First-principles data

compound	space group	system	functional	remark	result
a Ge vacancy near the interface of SiO2 on relaxed Si0.75Ge0.25(001)	-	7.9 Å into the Si0.75Ge0.25 from interface 1, at a site bonded to 1 Ge + 3 Si	DFT-r2SCAN	one site in one model; one charge is only metastable; the same calculation in HSE06 missed its lab check	defect transition level (+2/+1) above E_V of Si0.75Ge0.25 -0.48 eV; defect transition level (+1/0) above E_V of Si0.75Ge0.25 -0.05 eV
Si-N cleavage reaction in the SiN_x wet etch by aqueous H3PO4 (model cluster Si(NH2)2(OH)-N(SiH3)2)	-	plus 3 explicit H2O, etchant conc. 1 M, proceeding associatively	ωB97M-V/SMD//B3LYP-D4	this method missed its lab check; probably overstates the barrier, as another protonated group would leave first; ωB97M-V's Si-N barriers are far below those from measured etch rates	gas-phase electronic energy component of the Gibbs free energy of activation at 25 °C 29.2 kJ mol⁻¹; continuum solvation correction ΔΔG_solv to the free-energy barrier at 25 °C 37.9 kJ mol⁻¹; ΔZPVE term in ΔG‡ (25 °C) -15.2 kJ mol⁻¹; thermal enthalpy component of the free energy barrier at 25 °C -1.9 kJ mol⁻¹; contribution of the entropy of activation to ΔG‡ at 25 °C (−TΔS‡) 5.2 kJ mol⁻¹
amorphous In-Ga-Zn oxide (In:Ga:Zn = 1:2:1)	-	In atom (neighbours O at 2.10, 2.10, 2.11, 2.16 and 2.28 Å; nearest metal Zn at 2.91 Å; 2.39 Å from the defect) at an O vacancy (charge +1; the missing O was bonded to 1 In, 2 Ga and 1 Zn; nearest metals Ga at 1.8 Å, In at 2.4 Å, Ga at 2.4 Å, Zn at 2.4 Å and Ga at 3.5 Å)	HSE06 on r2SCAN geometries	not checked against measurements; a learned potential made the glass; this method's Ga and In couplings were 30 to 70% too small in two measured radicals; the isotropic part lacks core polarization; this form is never the stable one in HSE06	¹¹⁵In isotropic hyperfine coupling constant 122 MHz; weakest principal hyperfine coupling to the indium-115 nucleus 113 MHz; second-strongest principal hyperfine coupling to the indium-115 nucleus 114 MHz; ¹¹⁵In hyperfine coupling tensor principal component (largest in magnitude) 139 MHz
pseudomorphic Hf on bare TiC(100)	-	-	RPBE	the same calculation in r2SCAN+rVV10 missed its lab check on wetting	energy cost per film atom of growing monolayer 1 from strain-free bulk metal (negative when wetting is favoured) 0.22 eV; incremental formation energy per atom of layer 2 vs. unstrained bulk metal -0.21 eV; incremental formation energy per atom of layer 3 vs. unstrained bulk metal 0.16 eV; change in surface energy on adding the first monolayer, relative to the bulk metal 0.38 J m⁻²; −E_ads per atom for the first monolayer, relative to free atoms (positive = bound) 5.67 eV
PdSc	Pm-3m	Fuchs–Sondheimer p = 0, no grain-boundary scattering, averaged over orientations	PBEsol + a Boltzmann size-effect model	not checked against measurements; its bulk resistivity comes from a calculation that missed its lab check	295 K resistivity of a square nanowire, 5 nm × 5 nm cross-section 27.3 μΩ·cm; 295 K resistivity of a square nanowire, 10 nm × 10 nm cross-section 19.1 μΩ·cm; 295 K resistivity of a square nanowire, 20 nm × 20 nm cross-section 15.1 μΩ·cm; 295 K resistivity of a square nanowire, 50 nm × 50 nm cross-section 12.9 μΩ·cm
pentamolybdenum trisilicide (Mo5Si3)	I4/mcm	V_Mo defect	RPBE + transition-state theory with r2SCAN vibrations	the same calculation in r2SCAN missed its lab check on diffusion in compounds	log10(D_defect,c / cm² s⁻¹) at 300 °C -18.1
amorphous InGaZnO_x (In/Ga/Zn molar ratio 1/3/2)	-	O atom (bonded to 2 Ga and 1 Zn at 1.85 to 1.93 Å), defect-free quenched configuration #5	r2SCAN with semicore states	such values missed their lab check; a learned potential made the glass	¹⁷O quadrupolar coupling constant C_Q 5.97 MHz
reaction [CH3][N]1[Si]2[N]([CH3])[C]12[CH3]* → cyclo[C(CH3)(NCH3)N(CH3)Si]* on Ir(111)	-	-	RPBE//rev-vdW-DF2	only an estimate, as no saddle converged; further bonds break past the saddle	barrier height from the adsorbed reactant to the transition state 1.42 eV